DFT results

| formula | case | functional | remark | log10 of the net rate per site in s⁻¹, ignoring competing reactions (150 °C) | log10 of the net rate per site in s⁻¹, ignoring competing reactions (250 °C) | log10 of the net rate per site in s⁻¹, ignoring competing reactions (350 °C) | log10 of the net rate per site in s⁻¹, ignoring competing reactions (450 °C) |
|---|---|---|---|---|---|---|---|
| amorphous SiO2 with 4.1 OH/nm² | reaction O-H* + InMe3 → O-InMe2* + CH4 (InMe3 = trimethylindium), 1.45 nm² cell, gas at 10 Pa | transition-state theory on optB88-vdW//r²SCAN+rVV10 | r2SCAN+rVV10 missed its lab check on sticking probabilities; one patch of a glass that a learned potential made; the slab has a lower form | 4.3 | 4.2 | 4.0 | 3.6 |